DFT results

baddeleyite-type HfO2, complex formed by a Si atom occupying a Hf lattice site and a Hf vacancy, lowest-energy structure on the migration pathway | DFT (PBEsol) (remark: a rival form or path lies close; not checked against measurements) | relaxation volume at charge -4, Fermi level at the top of the valence band: 15.4 Å3 | Ω_rel for q = -4 with EF at the conduction-band minimum: 9.4 Å3
Ru (P6_3/mmc, No. 194), impurity-diffusion jump of one niobium atom into a neighboring ruthenium vacancy, d = 2.7 Å, Δ(x, y, z) = (1, 1, 0) in fractional coordinates | PBEsol + a wind-force scattering model (remark: the same calculation in r2SCAN missed its lab check; its sign is often wrong in transition metals) | wind effective valence times resistivity, K, with the current parallel to the atomic jump (negative sign for a wind force along the electron flow): 102 μΩ cm
polar orthorhombic (Pca21) ZrO2 with Mg on 3.12% of the cation sites and compensating vacancies on 1.56% of the O sites, biaxially strained (-3%) (111) film, one Zr31MgO63 special quasi-random supercell, monodomain state, direction 1 the long axis and direction 3 the polar axis, with P measured from fluorite | DFT-LDA (remark: not checked against measurements) | piezoelectric constant e33: -3.04 C/m2 | piezoelectric constant e31: -0.67 C/m2 | piezoelectric constant e32: -2.23 C/m2 | piezoelectric constant e15: -0.08 C/m2 | piezoelectric constant e24: 0.84 C/m2
wurtzite ZnO (P63mc), Ga migration by the vacancy mechanism, path: the lowest for long-range travel within one plane, on Zn's site, paired with a vacancy of Zn, charge -1 | HSE06 hybrid DFT (remark: not checked against measurements) | migration energy: 1.67 eV
second transition state in the aqueous cleavage of the Si-O bond of Si(OH)3-OGe(OH)3 (a cluster model of SiGe's oxide) by water (helped by H3PO4), 3 further explicit waters, etchant at 1 mol/L, associative path; at this point: 2 H transfers | ωB97M-V/SMD//B3LYP-D4 | Wiberg bond order (WBO) of the silicon–oxygen bond to the leaving group: 0.50 | q_IAO(central Si): 1.86 e | q_IAO(leaving O): -0.94 e
amorphous In-Ga-Zn oxide (In:Ga:Zn = 1:3:2), Ga atom (neighbours O at 1.85, 1.86 and 1.90 Å; H at 1.62 Å; nearest metal Ga at 2.83 Å; 1.62 Å from the defect) at an O vacancy holding one H (charge 0; as H on metal; the missing O was bonded to 2 Ga and 1 Zn; nearest metals Ga at 1.8 Å, Ga at 1.9 Å, Zn at 2.6 Å, Ga at 3.5 Å and Zn at 3.6 Å) | HSE06 on r²SCAN geometries (remark: not checked against measurements; a learned potential made the glass; this method's Ga and In couplings were 30 to 70% too small in two measured radicals; the isotropic part lacks core polarization; this form is never the stable one in HSE06) | isotropic ⁶⁹Ga hyperfine interaction A_iso: 875 MHz | principal ⁶⁹Ga hyperfine coupling constant of smallest magnitude: 847 MHz | principal ⁶⁹Ga hyperfine coupling constant of intermediate magnitude: 848 MHz | ⁶⁹Ga hyperfine principal value (largest in magnitude): 930 MHz
(101)-oriented alpha-cristobalite SiO2 with 4.9 Q3 Si-OH surface sites per nm², band of the bend of OH bonded to Si (mixed with the Si-O stretch of OH bonded to Si; the 2nd highest in wavenumber of 3 such; 4 modes per cell) at the reacting site after the step Hf-O-H* + ZrCl4 → Hf-O-ZrCl3* + HCl (earlier: HfCl4 binds at O-H and loses Cl as HCl, then H2O replaces the grafted group's Cl with OH, releasing HCl (three times)), 1.6 nm² surface cell | r²SCAN+rVV10 (remark: such values missed their lab check in r2SCAN+rVV10; the product may have lower forms) | harmonic vibrational frequency of the band's lowest mode: 903 cm⁻¹ | maximum harmonic wavenumber among the band's modes: 954 cm⁻¹
iron-doped tetragonal HfO2 (space group P42/nmc) with Fe on 12.5% of its cation sites and compensating vacancies on 3.12% of its O sites, fully relaxed Hf28Fe4O62 supercell, one special quasi-random structure | DFT (PBEsol) (remark: the same calculation in r2SCAN+rVV10 missed its lab check; the tetragonal cell is distorted, and is tetragonal only on average) | average low-frequency dielectric constant at constant strain: 27.8 | lowest principal static dielectric constant at constant strain: 24.0 | middle principal static relative permittivity at fixed strain: 27.9 | largest principal low-frequency dielectric constant, clamped (fixed strain): 31.5
gas-phase dissociation RhCp(CO)(PH3)⁻ → RhCp(CO)⁻ + PH3 | ωB97M-V//ωB97X-D3(BJ) (remark: not checked against measurements) | energy of dissociation at 0 K: 0.63 eV
SiHI3(ads) on Cu(111) | rev-vdW-DF2 (remark: this method missed its lab check; some starts fell apart, so it may be short-lived) | surface binding energy of the adsorbate, Eb (negative if bound): -0.86 eV | energy of formation from HI(g), SiH4(g) and H2(g): -2.88 eV
melt-quenched amorphous InGaZnO4 (quench rate 3 K/ps), Zn atom (bonded to 4 O; 1.87 Å from the defect) at an O vacancy (charge +2; the missing O was bonded to 2 Ga and 1 Zn; nearest metals Ga at 1.9 Å, Zn at 1.9 Å, Ga at 2.0 Å, Zn at 3.2 Å and Zn at 3.3 Å) | LAK on r²SCAN geometries (remark: such values missed their lab check; a learned potential made the glass) | C_Q(⁶⁷Zn): 19.8 MHz
exchange reaction MoF6(g) + Zn(C2H5)2(g) → Mo(C2H5)F5(g) + Zn(C2H5)F(g) | PBE0-D3(BJ)//ωB97X-D3(BJ) (remark: not checked against measurements) | enthalpy change from reactants to products at 298 K: -12.3 kJ mol⁻¹
amorphous In-Ga-Zn oxide (In:Ga:Zn = 10:1:1), In atom (with a share of the trapped electrons; neighbours O at 2.16, 2.17, 2.35 and 2.48 Å; nearest metal Zn at 2.57 Å; 2.58 Å from the defect) at interstitial H (charge -1; as a hydroxyl; nearest metals In at 2.6 Å, Ga at 2.6 Å, Ga at 2.8 Å, In at 2.8 Å and In at 3.1 Å) | r2SCAN meta-GGA (remark: a learned potential made the glass; it may ionize in a larger cell; metals trap two of the electrons, and in HSE06 such forms are almost never as stable as charge +1; includes a lasting rearrangement of the glass) | defect-induced increase in the s-electron population of the atom's sphere: 0.17
bond cleavage in gaseous CHI2⁻ yielding CHI⁻ and a neutral I atom | ωB97M-V//ωB97X-D3(BJ) (remark: not checked against measurements) | energy of dissociation at 0 K: 2.61 eV
CH3CCHCCH2* → CH2CCHCCH2* + H* on Al/Ni-terminated NiAl(110) | harmonic transition-state theory on RPBE//rev-vdW-DF2 | log10 of the forward rate constant in s⁻¹ at 200 °C: 5.2 | log10 of the forward rate constant in s⁻¹ at 300 °C: 6.5 | log10 of the forward rate constant in s⁻¹ at 400 °C: 7.4 | log₁₀(k_−1/s⁻¹), reverse step, per site with θ = 1 for each reacting adsorbate, T = 300 °C: 8.3
zinc-blende SiGe (F-43m), S on Si's site, an ordered alloy, in its lowest form at each charge | HSE06 hybrid DFT (remark: not checked against measurements) | formation energy change ΔE_form at the VBM for defect charge +1 and a -1.5% hydrostatic change in cell volume: 32 meV | formation energy change ΔE_form at the VBM for defect charge +1 and a +1.5% hydrostatic change in cell volume: -34 meV | formation enthalpy change of the defect in charge state +1 with -2% equibiaxial strain in the (001) plane, Fermi energy at the valence-band edge: 126 meV | formation enthalpy change of the defect in charge state +1 with +2% equibiaxial strain in the (001) plane, Fermi energy at the valence-band edge: 90 meV | formation energy relative to the unstrained crystal at -1% strain under [110] uniaxial stress, charge +1, Fermi energy at the valence band edge: 77 meV | formation energy relative to the unstrained crystal at +1% strain under [110] uniaxial stress, charge +1, Fermi energy at the valence band edge: 19 meV
bare Si(100), with buckled dimers (p(2×2)), surface Si atom (bonded to 3 Si, and to S of the adsorbate; 0.3 Å below the adsorbate-free surface's top heavy atom) beside reacted SOCl2 (split into OS (on Si) and 2 × Cl (on Si)), coverage 0.85 per nm² | PBEsol ΔSCF on r²SCAN+rVV10 geometries (remark: its lab check passed, but had no case like this; other products may be lower) | EB(Si 2p3/2) (adsorbate-free surface E_vac = 0, calibrated to one experimental line): 104.70 eV | EB(Si 2p3/2) − EB(substrate Si 2p3/2): 0.36 eV
C (Fd-3m, No. 227), sheared along [11-2] on the (111) plane with hydrostatic pressure held at 8 GPa, remaining stresses relaxed, stress and strain referenced to the hydrostatically compressed crystal | r2SCAN meta-GGA | ε⊥ (normal to the slip plane) at shear strain γ = 21%: 1.5 % | ε⊥ (normal to the slip plane) at shear strain γ = 24.5%: 1.9 % | ε⊥ (normal to the slip plane) at shear strain γ = 28%: 2.4 % | ε⊥ (normal to the slip plane) at shear strain γ = 31.5%: 2.9 % | ε⊥ (normal to the slip plane) at shear strain γ = 32.6%: 3.0 % | ε⊥ (normal to the slip plane) at shear strain γ = 33.2%: 3.0 %
reaction of H3O⁺(aq) with the GeTe model cluster GeH2(OH)-TeGeH3 that hydrolyzes the Ge–Te bond, 1 M etchant, 3 more waters treated explicitly, associative channel, distinct from the lowest-lying path found | r²SCAN-D4/SMD//B3LYP-D4 (remark: this method missed its lab check; probably too high, as the hydronium must stay beside the bond) | effective activation Gibbs energy at 25 °C (maximum rise above the lowest preceding minimum, reactants included): 105.0 kJ mol⁻¹
Hf0.5Zr0.5O2 in the polar orthorhombic phase (space group Pca2_1, No. 29) with uncompensated V_O on 3.12% of O sites, (111) layer biaxially strained by -2%, one Hf16Zr16O62 quasirandom cell, no configurational averaging | r²SCAN+rVV10 | ρ: 8.458 g cm⁻³ | effective polar optical phonon frequency: 329 cm⁻¹
B + S system (two neutral atoms in free space), lowest state found, referenced to the free atoms | scalar-relativistic PBE0 (remark: not checked against measurements) | energy relative to the separated atoms at R = 1.3 Å: -2.452 eV | energy relative to the separated atoms at R = 1.4 Å: -4.652 eV
In2O3 (Ia-3) with Al on 6.25% of the In sites (1.9×10²¹ cm⁻³), periodic array of neutral dopants, site beside 6 O, at the undoped r2SCAN lattice, site symmetry -3, no spin-orbit coupling | TASK on r²SCAN geometries (remark: not checked against measurements; another form is close in energy, and other methods may prefer it) | ΔEV on doping (host-core aligned): 0.047 eV | VBM spectral weight: 89 % | Al character at the top of the valence band: 0.1 % | energy shift of the bottom of the conduction band on doping, with the cores of the host atoms lined up: 0.061 eV | spectral weight retained by the conduction band edge: 100 % | proportion of the CBM wavefunction residing on Al: 1.2 %
hydroxylated α-Al2O3(0001) surface (15.3 bridging OH nm⁻²), reaction O-AlMe2* + O3 → O-AlMe(OOOMe)* (oxidant's insertion; following O-H* + AlMe3 → O-AlMe2* + CH4; the grafted Al is bonded to one O and one OH of the surface), 1.37 nm² supercell | rev-vdW-DF2//r²SCAN+rVV10 (remark: not checked against measurements; its electronic state is in doubt; the surface has already gained unpaired spins) | ΔE_ads before reaction (negative if bound): -1.12 eV
In3AlAs4 (P-43m, No. 215), Ge atom occupying an Al lattice site, ordered alloy | r²SCAN+rVV10 with HSE06 band edges (remark: this method missed its lab check) | q_max (stable charge states): 1 e | lowest stable net charge: 0.00 e
amorphous Si3N4 surface with 4.3 NH2 nm⁻² and 4.3 NH nm⁻², reaction [C6H5S]* + Mo(CO)6 → [C6H5S]Mo(CO)5* + CO at a full inhibitor layer of benzenethiol (bound by PhSH + NH2* → C6H5S* + NH3; 3.4 per nm²), surface cell area 1.16 nm² | r²SCAN+rVV10 (remark: not checked against measurements; an unconfirmed saddle; its edge-sharing tetrahedra may be unusually reactive; one patch of a glass that a learned potential made; the slab has a lower form) | ΔE‡ relative to the separated reactants: 2.23 eV | surface reaction barrier starting from the adsorbed state: 2.70 eV
encounter complex in the gas-phase protolytic reaction of MoO2Cl2 with CH3OH yielding MoO2(CH3O)Cl and HCl, singlet state | PBE0-D3(BJ)//ωB97X-D3(BJ) (remark: not checked against measurements) | relative enthalpy ΔH at 298 K (isolated reactants taken as zero): -41.4 kJ mol⁻¹
Ge (Fd-3m, No. 227), titanium on a germanium site at a coherent twin boundary (CTB) on (111), q = 0 | PBEsol on rescaled r²SCAN geometries (VASP) (remark: not checked against measurements) | E_seg at the site nearest the fault plane, negative for binding: -0.131 eV
4H-SiC, complex formed by a P atom occupying a Si lattice site and a F interstitial, 4H polytype, charge 0, on the Si site with 4 C at 1.88 to 1.89 Å, atom: P with 4 C at 1.82 to 1.85 Å, part of the defect | HSE06 ΔSCF on r²SCAN geometries (remark: such values missed their lab check, which had only other elements) | ΔEB(P 2p) relative to P_Si (q = +1): -0.44 eV
homogeneous gas reaction SiH2I2 + SiH2 → SiH3SiHI2 (bond insertion) | PW6B95-D3(BJ)//ωB97X-D3(BJ) | enthalpy change from reactants to products at 298 K: -242.7 kJ mol⁻¹
the gas-phase dissociative electron attachment e⁻ + ZrCl4(NH3) → ZrCl3(NH3) + Cl⁻ | ωB97M-V//ωB97X-D3(BJ) (remark: not checked against measurements) | thermochemical threshold at 0 K: 1.15 eV
indium zinc oxide (amorphous, 1 In per 1 Zn), O atom (bonded to 4 Zn; 1.81 Å from the defect) at an O vacancy holding two H (charge +2; as one H on metal and a hydroxyl; the missing O was bonded to 3 In and 1 Zn; nearest metals Zn at 1.9 Å, In at 2.2 Å, In at 2.2 Å, In at 2.7 Å and Zn at 3.3 Å) | HSE06 on r²SCAN geometries (remark: such values missed their lab check; a learned potential made the glass; the structure isn't a minimum in HSE06) | C_Q(¹⁷O): 2.18 MHz
H-covered Al0.25Ga0.75N(0001)-2×2 with N adatoms, reaction Mg(C5H5)2(g) + H* → MgC5H5* + C5H6(g) (exchange with a surface group; the molecule's C atom bonds to the surface group's H atom, and the rest of the molecule stays on the surface) at a surface N adatom, 1.04 nm² cell | r²SCAN+rVV10 (remark: one random arrangement of the alloy; the saddle covers only a later part of the step) | R(C-H) in the transition-state geometry, new bond: 1.32 Å | TS bond length r(Mg–C), shortest of 5 bonds broken in the reaction: 2.47 Å | length of the longest of 5 scissile Mg–C bonds in the TS geometry: 3.55 Å | d(N–H) at the TS (bond cleaved): 1.53 Å | minimum possible magnitude of the imaginary frequency at the saddle point: 986 cm⁻¹